First-principles data

Crystal	Space group	Case	Theory	Remark	Effective mass of electrons [m₀]
Rb₂HgF₄	#139	-	r²SCAN	-	0.63
YGaSc2Al2N6	C2	at 2 GPa	GGA-PBEsol	-	0.40
Sc₇InN₈	#10	under biaxial strain of +3% in the (001) plane	GGA-PBE	doubtful: the gap is so narrow that the bands may be inverted	0.28
TiSi2O6	C222	at 4 GPa	rev-vdW-DF2	doubtful	2.87
Cu₂ZnHfSe₄	#121	-	r²SCAN	doubtful	0.57
AgLuO₂	#166	-	GGA-PBE	-	0.24
InGa₂P₃	#8	+1.5% axial strain in the [100] direction	LDA	-	0.10
Cu₂Al₂S₃Se	#5	-	GGA-PBEsol	-	0.19
InBN2	Amm2	-	vdW-DF-C09	-	0.45
cadmium(II) bromide	-	sheet, fixed HgBr₂ cell	r²SCAN	-	0.48
molybdenum trisulphide	-	sheet	GGA-PBE	doubtful: the cells may differ in a second way, such as a distortion that only some of them made, so their differences needn't come from the stated change	1.64
ilmenite zinc metastannate	-	-	GGA-PBE	-	0.17
K2TaNbO6	R3m	-	rev-vdW-DF2	-	0.49
beta-sodium disulfide	-	under biaxial strain of -3% in the (112̄0) plane	GGA-PBEsol	-	0.60
cubic perovskite cesium magnesium fluoride	-	-1.5% axial strain in the [111] direction	GGA-PBE	-	0.44
zinc metasilicate	#12	-	GGA-PBEsol	-	0.36